r²SCAN+rVV10 predicts that monoclinic V2Se9 (vanadium selenide) in C2/c has a magnetization M of 0.0 μ_B/atom.

r2SCAN predicts that a (110)-oriented cubic Zn4P6N12S surface in I-43m (outermost layer a half-occupied layer of P, subsurface 2 N) has a surface energy γ of 2.9 J/m2.

r2SCAN predicts that the (001) surface of tetragonal NdRu2P2 (neodymium ruthenium phosphide) in I4/mmm (outermost layer a half-occupied layer of Nd, subsurface P) has a workfunction of 2.3 eV.

r2SCAN gives a (111)-oriented cubic Pd3Np surface (outermost layer Pd3Np, subsurface Pd3Np) a surface energy γ of 1.4 J/m2.

r²SCAN with HSE06 band edges gives an O-site vacancy in trigonal Sc2In4O9 (scandium indium oxide) in P-3c1 (on the 12g position, fractional coordinates 0.04, 0.36, 0.92) (remark: further charges may be stable) a no. of unpaired e⁻ (charge +2) of 0.00, a no. of unpaired e⁻ (charge +1) of 1 and a no. of unpaired e⁻ (charge 0) of 0.00.

r²SCAN+rVV10 with HSE06 band edges predicts that interstitial Th in ThCl4 in I41/amd (in the growth that favours it most) (remark: From another starting structure this defect rearranged the whole cell, so a lower form exists, its energies are upper limits, and its levels may be wrong) has a formation energy at the VBM for charge state +4 of -12.17 eV, a formation energy at the VBM for charge state +3 of -9.71 eV, a formation energy at the VBM for charge state +2 of -6.74 eV, a formation energy at the VBM for charge state +1 of -2.92 eV, a formation energy at the VBM for charge state 0 of 1.38 eV and a formation energy at the VBM for charge state -1 of 6.01 eV.

r2SCAN predicts that W hopping between interstitial positions in wurtzite GaN (q = +2, unpaired electrons: 2) (remark: this method missed its lab check) has an Em in the (0 0 1) plane of 1.07 eV.

r2SCAN predicts that a (101)-oriented orthorhombic La2LiHO3 surface in Immm (outermost layer a half-occupied layer of LiO, subsurface O) has a surface energy γ of 1.0 J/m2.

r²SCAN with HSE06 band edges gives the H interstitial in tetragonal Cd3SiO5 in P4/nmm a (0/+) donor level above the valence band of 2.50 eV and a (0/+) donor level below the conduction band of 0.02 eV.

r²SCAN+rVV10 with HSE06 band edges gives Bi vacancy in BiCuO2 in P21/m (in the growth that favours it most) (remark: further charges may be stable) a formation energy at the VBM for charge state +1 of 5.95 eV, a formation energy at the VBM for charge state -1 of 5.45 eV, a formation energy at the VBM for charge state -2 of 5.56 eV and a formation energy at the VBM for charge state -3 of 6.11 eV.

r²SCAN with HSE06 band edges gives substitutional Sb on the Sn site in tetragonal Cu2MgSnS4 (copper magnesium tin sulfide) in I-42m an emission linewidth at 300 K for hole capture by the 0 charge state of 0.23 eV.

r2SCAN gives a (101)-oriented Ruddlesden-Popper Zn2K3F7 surface (outermost layer a half-occupied layer of F, subsurface ZnF, F and K, from the bulk band edges) an ionisation energy of 6.6 eV.

r²SCAN with HSE06 band edges gives substitutional F on the O site in orthorhombic SrTeO4 in Pbcn (8d site (0.21, 0.33, 0.13)) a (-/+) transition level above the valence band of 2.91 eV and a (-/+) transition level below the conduction band of 1.41 eV.

r2SCAN gives a (0001)-oriented hexagonal TaTiGeC surface in P6_3mc (outermost layer Ge, subsurface Ta) a workfunction of 5.5 eV.

r2SCAN predicts that a (101)-oriented tetragonal NbGdNaKO5 surface in P4/nmm (outermost layer a half-occupied layer of Na, subsurface 2 O) has a surface energy γ of 0.6 J/m2.

r²SCAN+rVV10 with HSE06 band edges gives an In-site vacancy in wurtzite InP in P6_3mc a no. of unpaired e⁻ (charge +1) of 0.00, a no. of unpaired e⁻ (charge 0) of 1, a no. of unpaired e⁻ (charge -1) of 0.00 and a no. of unpaired e⁻ (charge -3) of 0.00.

r²SCAN+rVV10 with HSE06 band edges predicts that a Se antisite on the Cd site in cubic ordered CdTe0.75Se0.25 in P-43m has an emission linewidth at 300 K for hole capture by the -2 charge state of 0.36 eV.

r²SCAN with HSE06 band edges predicts that Ge on As's site in As2O5 in P212121 (site 4a at 0.12 0.65 0.9, in equilibrium with the phases into which the crystal would decompose) has a formation energy for EF in the middle of the band gap of 1.47 eV.

HSE06 predicts that O hopping between interstitial positions in zincblende ZnS (q = -2) (remark: this method missed its lab check) has a migration energy for three-dimensional diffusion of 1.74 eV.

HSE06 gives a F-site vacancy in monoclinic BaZr2F10 (barium zirconium fluoride) in C2/c (8f site at (0.15, 0.21, 0.07)) a (0/+) donor level above the valence band of 7.46 eV, a (0/+) donor level below the conduction band of 0.83 eV, a (-/0) acceptor level above the valence band of 7.76 eV and a (-/0) acceptor level below the conduction band of 0.54 eV.

r2SCAN gives a (100)-oriented defect chalcopyrite Ga2MnSe4 surface (outermost layer a half-occupied layer of Se, subsurface MnGa2) a computed surface band gap of 1.45 eV.

r2SCAN predicts that the (100) surface of orthorhombic LaMg4Rh intermetallic in Pmma (outermost layer Mg, subsurface Mg and LaMgRh and, on the other side, outermost layer Mg, subsurface LaMgRh) has an avg. surface energy γs of 0.94 J/m2 and an isotropic part of the mean tensile surface stress of 0.5 N/m.

r²SCAN with HSE06 band edges gives substitutional Mg on the La site in monoclinic Ca2LaNbO6 (calcium lanthanum niobium oxide) in Pc a (-/0) acceptor level above the valence band of 1.10 eV and a (-/0) acceptor level below the conduction band of 4.00 eV.

HSE06 gives the (001) surface of ZrMo2O8 in C2/c (ending in O over O and O, from the bulk band edges) an electron affinity (EA) of 4.8 eV.

HSE06 predicts that substitutional F on the O site paired with substitutional Si on the La site in hexagonal La2O3 in P-3m1 has a complex binding energy (Fermi level at the host's own trapped hole's level, positive = bound) of 0.23 eV and a complex binding energy (Fermi level in the middle of the gap, positive = bound) of 0.23 eV.

HSE06 predicts that Nb on Hf's site in Hf7TiO16 in P1 (site 1a at 0.48 0.48 0.5) has a (0/+) donor level above the valence band of 3.89 eV and a (0/+) donor level below the conduction band of 0.85 eV.

r2SCAN predicts that the (110) surface of BaMoO4 in I41/amd (ending in 2 O over BaMo, from the bulk band edges) has an ionisation energy of 7.7 eV.

r2SCAN predicts that the (001) surface of tetragonal YMn2Si2 (yttrium manganese silicide) in I4/mmm (outermost layer a half-occupied layer of Y, subsurface Si) has an outward displacement of the outermost Y atoms relative to the slab centre of -0.23 Å.

HSE06 predicts that Zn on Si's site next to interstitial C in diamond cubic Si in Fd-3m (remark: Zn_Si–C_i(+1) can rearrange into a lower defect; Zn_Si–C_i(+1) has rearranged away from the named sites; the host may rearrange around Zn_Si–C_i(+1); Zn_Si–C_i can rearrange into a lower defect) has a complex binding energy (Zn_Si^0 + C_i^+ ⇌ (Zn_Si–C_i)^+, positive = bound) of 1.76 eV.

r²SCAN+rVV10 with HSE06 band edges predicts that substitutional Cl on the O site in triclinic C20H14O2 in P-1 (remark: further charges may be stable) has a (0/+) donor level above the valence band of 1.31 eV and a (0/+) donor level below the conduction band of 2.27 eV.

r²SCAN+rVV10 gives the (21-30) surface of hexagonal Cs2Mo3As3 (cesium molybdenum arsenide) in P-6m2 (outermost layer As, subsurface As (out of MoAs), Cs (out of CsMo), Mo, CsMo (out of CsMoAs), Cs, CsAs (out of CsAs2) and Mo) a workfunction of 2.7 eV.

r²SCAN+rVV10 predicts that a random mixed crystal of Cu0.25Ag0.75AlTe2 in I-42d has an atomic volume of 29 Å³/atom.